Calculated properties

Within DFT (r2SCAN), the 193Ir Mössbauer spectrum of tetragonal B1 Ba1 Ge1 Ir2 (space group I4mm) is found to have a δ(Ir) relative to metallic Ir of 0.00 mm/s.
Within DFT (r2SCAN), the 193Ir Mössbauer spectrum of orthorhombic Nb-Rh-Ir compound Nb₃Rh₃Ir₂ (space group Pmmm) is found to have a δ(Ir) relative to metallic Ir of 1.15 mm/s.
Within DFT (r2SCAN), the 193Ir Mössbauer spectrum of MgRh2Ir (space group Imm2) is found to have a δ(Ir) relative to metallic Ir of 0.70 mm/s.
The 193Ir Mössbauer spectrum of cubic Y₃Ir₄Ge₁₃ (yttrium iridium germanide) (space group Pm3̄n) was studied in DFT (r2SCAN), where its δ(Ir) relative to metallic Ir equals -0.07 mm/s.
The 193Ir Mössbauer spectrum of tetragonal Co-Ni-Ir compound Co₂Ni₉Ir (space group P4/mmm) was studied in DFT (r2SCAN), where its δ(Ir) relative to metallic Ir equals 0.69 mm/s.
The 193Ir Mössbauer spectrum of Fe5Ir (space group P4/mmm) was studied in DFT (r2SCAN), where its δ(Ir) relative to metallic Ir equals 0.23 mm/s.
Within DFT (r2SCAN), the 193Ir Mössbauer spectrum of YbIrSi (space group Pnma) is found to have a δ(Ir) relative to metallic Ir of 0.52 mm/s.
The 193Ir Mössbauer spectrum of trigonal Sr-Ir-In compound Sr₂IrIn₆ (space group P3̄m1) was studied in DFT (r2SCAN), where its δ(Ir) relative to metallic Ir equals -0.55 mm/s.
Within DFT (r2SCAN), the 193Ir Mössbauer spectrum of Ti4IrGa (space group C2/m) is found to have a δ(Ir) relative to metallic Ir of 1.70 mm/s.
Within DFT (r2SCAN), the 193Ir Mössbauer spectrum of tetragonal ordered Hf₀.₅Ti₀.₅CoIrGa (space group P4̄m2) is found to have a δ(Ir) relative to metallic Ir of 0.80 mm/s.
The 193Ir Mössbauer spectrum of hexagonal Ca₆IrTe₂ (calcium iridium telluride) (space group P6̄2m) was studied in r²SCAN+rVV10, where its δ(Ir) relative to metallic Ir equals 1.36 mm/s.
Within r²SCAN+rVV10, the 193Ir Mössbauer spectrum of monoclinic Sn₃IrS₈ (tin iridium sulfide) (space group C2/m) is found to have a δ(Ir) relative to metallic Ir of -0.67 mm/s.
Within DFT (r2SCAN), the 193Ir Mössbauer spectrum of tetragonal Zr-Fe-Ir compound Zr₅Fe₄Ir (space group P4/mmm) is found to have a δ(Ir) relative to metallic Ir of 1.44 mm/s.
The 193Ir Mössbauer spectrum of monoclinic Rh-Ir-Ga compound RhIr₂Ga₈ (space group C2/m) was studied in DFT (r2SCAN), where its δ(Ir) relative to metallic Ir equals -0.19 mm/s.
Within DFT (r2SCAN), the 193Ir Mössbauer spectrum of tetragonal MgNi₂IrB (magnesium nickel iridium boride) (space group P4/mmm) is found to have a δ(Ir) relative to metallic Ir of -0.08 mm/s.
The 193Ir Mössbauer spectrum of monoclinic Br4 H1 Ir1 (space group C2/c) was studied in r²SCAN+rVV10, where its δ(Ir) relative to metallic Ir equals -1.74 mm/s.
Within DFT (r2SCAN), the 193Ir Mössbauer spectrum of tetragonal YIr₂Ge₂ (yttrium iridium germanide) (space group I4/mmm) is found to have a δ(Ir) relative to metallic Ir of -0.71 mm/s.
Within DFT (r2SCAN), the 193Ir Mössbauer spectrum of orthorhombic Ca-Ni-Ir compound Ca₂NiIr₂ (space group Immm) is found to have a δ(Ir) relative to metallic Ir of 2.34 mm/s.
Within DFT (r2SCAN), the 193Ir Mössbauer spectrum of rhombohedral CaIr₃Si₇ (calcium iridium silicide) (space group R3̄c) is found to have a δ(Ir) relative to metallic Ir of 0.49 mm/s.
The 193Ir Mössbauer spectrum of GaIrSe3 (space group Pnma) was studied in DFT (r2SCAN), where its δ(Ir) relative to metallic Ir equals -0.95 mm/s.
The 193Ir Mössbauer spectrum of orthorhombic KPuIrO₆ (potassium plutonium iridium oxide) (space group Imma) was studied in DFT (r2SCAN), where its δ(Ir) relative to metallic Ir equals 0.08 mm/s.
Within DFT (r2SCAN), the 193Ir Mössbauer spectrum of orthorhombic Y-Ir compound Y₂Ir (space group Pnma) is found to have a δ(Ir) relative to metallic Ir of 2.37 mm/s.
Within DFT (r2SCAN), the 193Ir Mössbauer spectrum of monoclinic Li₄IrTcO₆ (lithium iridium technetium oxide) (space group C2) is found to have a δ(Ir) relative to metallic Ir of -1.16 mm/s.
The 193Ir Mössbauer spectrum of cubic Cr-Ru-Ir-Al compound CrRuIrAl (space group F4̄3m) was studied in DFT (r2SCAN), where its δ(Ir) relative to metallic Ir equals 0.36 mm/s.